Calculated properties

| Formula | Space group | Theory | Valence-band separation Ev1 − Ev2 [eV] |
|---|---|---|---|
| Zn3N2 | Ia-3 | DFT-r2SCAN | 0.00 |